At the ωB97M-V/SMD//B3LYP-D4 level, the first transition state in the aqueous cleavage of the Ge-Ge bond of Ge(GeH3)2(OH)-GeH3 (a cluster model of germanium) by HF2⁻ with NH4⁺ (3 further explicit waters, etchant at 1 mol/L, its parts already together, direct path with no adduct; at this point: Ge-F forms, Ge-Ge breaks and H transfer) shows a Ge-Ge Wiberg bond order (bond to the leaving group) of 0.06, an intrinsic atomic orbital charge on the central Ge of 0.95 e, an intrinsic atomic orbital charge on the leaving Ge of -0.39 e and a Ge-F Wiberg bond order (forming bond) of 0.56. According to ωB97M-V/SMD//B3LYP-D4, the second transition state in the aqueous cleavage of the Ge-Ge bond of Ge(OGeH3)2(GeH3)-GeH3 (a cluster model of germanium under its native oxide) by OH⁻ (3 further explicit waters, etchant at 1 mol/L, associative path; at this point: Ge-Ge breaks) has a Ge-Ge Wiberg bond order (bond to the leaving group) of 0.22, an intrinsic atomic orbital charge on the central Ge of 1.24 e and an intrinsic atomic orbital charge on the leaving Ge of -0.35 e. At the ωB97M-V/SMD//B3LYP-D4 level, the first transition state in the aqueous cleavage of the Ge-Ge bond of Ge(GeH3)(OH)F-GeH3 (a cluster model of germanium) by water (3 further explicit waters, in pure water, associative path; at this point: Ge-O forms and 2 H transfers) shows a Ge-Ge Wiberg bond order (bond to the leaving group) of 0.93, an intrinsic atomic orbital charge on the central Ge of 0.97 e, an intrinsic atomic orbital charge on the leaving Ge of 0.24 e and a Ge-O Wiberg bond order (forming bond) of 0.50. At the ωB97M-V/SMD//B3LYP-D4 level, the third intermediate in the aqueous cleavage of the Ge-Ge bond of Ge(OH)3-GeH3 (a cluster model of germanium) by water (helped by H3PO4) (3 further explicit waters, etchant at 1 mol/L, associative path; at this point: adduct) shows a Ge-Ge Wiberg bond order (bond to the leaving group) of 0.90, an intrinsic atomic orbital charge on the central Ge of 1.33 e and an intrinsic atomic orbital charge on the leaving Ge of 0.27 e.